Calculations on an isolated slab with 10 metal-atom layers built from bulk ferroelectric Pca21 Hf₀.₅Zr₀.₅O₂ in the (111) orientation (polar axis: c, ordering: alternate Hf and Zr planes, cell area: 45 Å², adsorbed per face: 4 H₂O/cell, positive-to-negative face transfer: 1 H⁺/cell) with one-shot HSE06 on r2SCAN+rVV10 orbitals and geometries (remark: not checked against measurements; some molecules are loosely bound and turn easily; sensitive to the arrangement of H) yield an IP − IP_bare (each from the bulk valence band edge and averaged over both faces) of -1.84 eV.